DFT results

Within r2SCAN+U, Na<sub>3</sub>CaFe<sub>2</sub>P<sub>3</sub>O<sub>12</sub> in R-3c, no. 167 is found to have an energy of formation of -2.5 eV/atom.
Within r²SCAN, LaAcBeS4 in Imma is found to have an energy of formation of -1.8 eV/atom.
Within HSE06, Bi<sub>4</sub>O<sub>4</sub>SeCl<sub>2</sub> in I4/mmm, no. 139 is found to have an energy of formation of -1.1 eV/atom.
TlPbTa3O7(TeO3)F2 in P212121 was studied in r²SCAN, where its energy of formation equals -2.5 eV/atom.
Within r2SCAN+rVV10, ZnCdHg<sub>2</sub>SeS<sub>3</sub> in Cm, no. 8 is found to have an energy of formation of -0.5 eV/atom.
CaTiO2 in P63/mmc was studied in HSE06, where its energy of formation equals -2.7 eV/atom.
Within r2SCAN+rVV10, TlMo3Te3 in P63/m is found to have an energy of formation of -0.3 eV/atom.
Within r²SCAN, Mg<sub>6</sub>SiO<sub>8</sub> in Fm-3m, no. 225 is found to have an energy of formation of -3.0 eV/atom.
InTi<sub>3</sub> in I4/mmm, no. 139 was studied in r²SCAN, where its energy of formation equals -0.2 eV/atom.
Within r²SCAN, BiScLi in F-43m, no. 216 is found to have an energy of formation of -0.4 eV/atom.
Within r²SCAN, SnSr<sub>3</sub>S in Pnma, no. 62 is found to have an energy of formation of -1.4 eV/atom.
Within r2SCAN+rVV10, In2AsP in Cmmm is found to have an energy of formation of -0.3 eV/atom.